First-principles data

Formula, Case, Theory, Remark, Shift of the electron barrier (doped less clean) [eV]
Te_As at the Pt(001)/GaAs(001) interface, incorporated dose: 0.78x10^14 at/cm2, r2SCAN, an idealized interface; this method failed its lab check on Si and Ge, 0.06
Sb in place of Si at the interface of NiSi2(001) on Si(001), 1.69×10¹⁴ per cm², r2SCAN, the Fermi level reaches a band edge; an idealized interface; this method failed its lab check, -0.26
PtGe₂(100)/Ge(001) contact with Sb dopant atoms on interfacial Ge sites, incorporated dose: 1.55x10^14 at/cm2, r2SCAN, the Fermi level reaches a band edge; a lone dopant may differ; an idealized interface; this method failed its lab check, -0.10
Sb in place of N at the interface of Pt(001) on GaN(0001), 1.42×10¹⁴ per cm², r2SCAN, a nearly equal site gives another shift; carriers limit the shift; a lone dopant may differ; an idealized interface; this method failed its lab check on Si and Ge, -1.00
ZrSi(001)/Si(111) contact with Ga dopant atoms on interfacial Si sites, incorporated dose: 0.49x10^14 at/cm2, r2SCAN, an idealized interface; this method failed its lab check, 0.10
IrSi(001)/Si(111) contact with B dopant atoms on interfacial Si sites, incorporated dose: 1.3x10^14 at/cm2, r2SCAN, another sort of site lies lower; the Fermi level reaches a band edge; an idealized interface; this method failed its lab check, 0.17
ZrSi(001)/Si(111) contact with Sb dopant atoms on interfacial Si sites, incorporated dose: 1.95x10^14 at/cm2, HSE06, the Fermi level reaches a band edge; an idealized interface; the same calculation in r2SCAN failed its lab check, -0.26
Sb substituting for Ge or Si at the CoSi₂(001)/Si₀.₅Ge₀.₅(001) interface, incorporated dose: 1.62x10^14 at/cm2, r2SCAN, a nearly equal site gives another shift; an idealized interface; this method failed its lab check, -0.33
Te impurity on the N site at the Pd(001)/GaN(0001) interface, incorporated dose: 0.71x10^14 at/cm2, r2SCAN, an idealized interface; this method failed its lab check on Si and Ge, -0.11
S in place of Si at the interface of C54-TiSi2(311) on Si(111), 1.3×10¹⁴ per cm², r2SCAN, a lone dopant may differ; an idealized interface; this method failed its lab check, -0.03
"Ga in place of Si at the interface of CoSi2(001) on Si(001), sevenfold", 1.69×10¹⁴ per cm², r2SCAN, another sort of site lies lower; a nearly equal site gives another shift; an idealized interface; this method failed its lab check, 0.16
C54-TiSi₂(010)/Si(001) interface with Co substituted for Ti, incorporated dose: 1.35x10^14 at/cm2, r2SCAN, another sort of site lies lower; an idealized interface; this method failed its lab check, 0.11